Simulation summary

## hexagonal SnMgYH (P-6m2, No. 187)
r2SCAN results
highest hole effective mass in any crystal direction: 1.22 m0
valence-band DOS effective mass: 0.96 m0
energy separation to the next band at the valence band maximum: 1.37 eV
smallest energy separation to the next band among states near the valence band maximum: 0.47 eV
e–h directional contrast: 2.1
average effective mass of the heavier carrier: 1.02 m0

## orthorhombic AuSrSeF (Cmme, No. 67)
r²SCAN+rVV10 results
ΔE_f: -2.23 eV/atom

## KNaSb2S4 (P-1)
r²SCAN+rVV10 results
calculated band gap: 1.44 eV

## rhombohedral ErOCl (R-3m, No. 166)
r²SCAN+rVV10 results
remark: 4f moments left out
magnetic moment: 0.00 μ_B/atom

## Ba3P6O6N8 (P-3)
HSE06 results
static dielectric constant: 11.3

## Li2MoRuAl4 (P4/mmm)
r2SCAN results
cell volume per atom: 14.0 Å³/atom

## cubic SnRuZrLi (F-43m, No. 216)
anisotropic Eliashberg theory in PBEsol results
T_c obtained by solving the anisotropic Eliashberg equations: 7.1 K

## orthorhombic PdNiTe (Pnma, No. 62)
r2SCAN results
magnetic moment: 0.00 μ_B/atom

## tetragonal Sc2Ba3O6 (I4/mmm, No. 139)
the Bethe-Salpeter equation (on r²SCAN's bands) results
ΔE_ST: 8.4 meV
Bethe-Salpeter binding energy E_b of the first singlet exciton: 0.573 eV

## orthorhombic HOF (P212121, No. 19)
r²SCAN+rVV10 results
calculated band gap: 3.80 eV

## monoclinic GaBiSe3 (Cm, No. 8)
r²SCAN+rVV10 results
static dielectric constant: 17.7

## Nb4FeBe (P4/mcc)
r2SCAN results
magnetic moment: 0.00 μ_B/atom

## RhPb2 (I4/mcm)
r²SCAN+rVV10 results
volumetric mass density: 13.10 g/cm^3
energy above the convex hull of competing phases: -4 meV atom⁻¹
E_coh: 4.10 eV/atom
density of states at the Fermi energy: 0.49 per eV per atom

## tetragonal PtCs2F4 (P4/mmm, No. 123)
r²SCAN+rVV10 results
volumetric mass density: 5.39 g/cm^3
energy above the convex hull of competing phases: 67 meV atom⁻¹
E_coh: 3.94 eV/atom

## rhombohedral TiGeO3 (R-3, No. 148)
r2SCAN results
ΔE_f: -2.45 eV/atom

## BaPb2S3 (Cmcm)
r²SCAN+rVV10 results
cell volume per atom: 28.4 Å³/atom